DFT results

Cd3STe3Zn [R3m, rhombohedral] was studied in LDA (remark: doubtful: it includes the strain energy of another functional's geometry), where its Cd4STe3–Zn4STe3 mixing energy (P-43m endmembers as reference) equals 6.31 meV per atom.
Within HSE06, the point defect Se_Br in KSrBr3 (potassium strontium bromide) [R-3, rhombohedral] (Se doping level: 16.7%) (remark: doubtful) is found to have a largest local spin magnetic moment μ_spin of 0.776 μ_B.
PdAu3Cu2In3 intermetallic [P-62m, hexagonal] was studied in r2SCAN, where its DOS within ~0.2 eV of E_F equals 0.336 states/eV per atom.
Within HSE06, Pb2FeBiO6 (lead iron bismuth oxide) [C2/m, monoclinic] (remark: not the ground state) is found to have a DOS within ~0.2 eV of E_F of 0.028 states/eV per atom, a spin polarization near E_F of 81.68 % and a largest local spin magnetic moment μ_spin of 3.042 μ_B.
The point defect v_Co× in LaCo2B2 (lanthanum cobalt boride) [I4/mmm, tetragonal] (25 atoms/cell) was studied in r2SCAN, where its DOS within ~0.4 eV of E_F equals 0.490 states/eV per atom.
A sheet of HfP2O6F2 [P-3m1] (2 layers) was studied in r2SCAN+D3(BJ), where its VBM depth below vacuum equals 8.32 eV.
Within HISS, the point defect Mo_Al× in Mo6PtAl intermetallic [P-4m2, tetragonal] (32 atoms/cell) is found to have a DOS within ~0.4 eV of E_F of 0.560 states/eV per atom.
Within HSE06, the (010) face of ordered HgSe0.2Te0.8 [Cm, monoclinic] (6.8 Å slab) is found to have an electron affinity (EA) of 4.04 eV.
The point defect Se_Pt× (site 2 of 5) in ordered PtS0.8Se1.2 [P3m1, trigonal] (60-atom supercell, referenced to the pure elements) was studied in rev-vdW-DF2 (remark: doubtful: it includes the strain energy of another functional's geometry), where its energy of formation equals 1.62 eV.
AlSiO3 [P-31m] was studied in HSE06, where its calculated E_g^dir equals 7.188 eV.
Within PET-OMat-S (machine-learned potential), Hf2AlGe4 (hafnium aluminum germanide) [P-4m2, tetragonal] is found to have a Voigt–Reuss–Hill shear modulus of 50.47 GPa, a Young's modulus (Voigt–Reuss–Hill average) of 129.0 GPa, a c11 of 165.4 GPa, a c12 of 71.15 GPa, a c13 of 71.37 GPa and a c33 of 121.3 GPa.
Within PBEsol, the point defect Ar_i× in CsAgZrF6 (cesium silver zirconium fluoride) [P312, trigonal] (27-atom supercell, referenced to the pure elements) is found to have an energy of formation of 0.26 eV.
SrCaZnAs2 (strontium calcium zinc arsenide) [Cmc2_1, orthorhombic] was studied in PET-MAD-S 1.6 (machine-learned potential), where its bulk modulus B_0 equals 46 GPa.
The (11-20) face of Sc2HfIr2 intermetallic [P-3m1, trigonal] (6.7 Å slab) was studied in vdW-DF3-opt2, where its work function φ equals 4.06 eV.
Within PBEsol, the (100) surface of Sr2NiO3Cl [P4/nmm] (3.8 Å film) is found to have a γ_surf of 0.75 J/m2.
Within HSE06, the (100) face of CuIrS2 (copper iridium sulfide) [C2/m, monoclinic] (17.5 Å slab) is found to have a VBM depth below vacuum of 4.44 eV.